Calculated properties

Compound; Symmetry; Theory; Result
barium strontium tungsten oxide Ba2SrWO6; R-3; hybrid DFT (HSE06); "theoretical minimum direct band gap 4.51 eV; crystal density 6.76 g/cc; energy above the convex hull of competing phases -36 meV/atom"
Sr8Sb4OF2; I4/mmm; hybrid DFT (HSE06); theoretical minimum direct band gap 1.54 eV